DFT results

formula; space group; method; remark; ΔE_f [eV atom⁻¹]
orthorhombic Sn2In3AgAu3; C222_1; BLYP; doubtful: it includes the strain energy of another functional's geometry; -0.02